First-principles data

monoclinic HfO2(001) on amorphous SiO2, Hf atom (bonded to 7 O at 2.05 to 2.27 Å; 2.6 Å from the defect's centre; 1.0 Å into the monoclinic HfO2 from the interface) at an O vacancy with added 2 H (charge +4; 0.9 Å into the amorphous SiO2 from the interface) in a stack / HSE06 ΔSCF (remark: atoms' shifts narrowly missed their lab check; one small model of the interface; includes a wider rearrangement of the stack; atoms move off their sites; the passivant doesn't stay bonded at the defect; the defect has rebonded away from its first site; the frozen core made Hf's shifts 21% too large in test molecules) / Hf 4f core-level shift (CLS) referenced to the mean binding energy within the m-HfO2 in the absence of the defect 1.54 eV
m-hafnium dioxide, complex of F at an interstitial site and a S-for-O substitution, charge -1, on the O site with 3 Hf at 2.04 to 2.14 Å, atom: Hf with 6 O at 2.04 to 2.38 Å, 1 F at 2.14 Å and 1 S at 2.41 Å, 2.1 Å from the defect / PBEsol ΔSCF on r²SCAN geometries (remark: such values missed their lab check, which had only other elements; the frozen core may make Hf's shifts 10 to 20% too large) / Hf 4f core-level shift relative to the perfect crystal -0.50 eV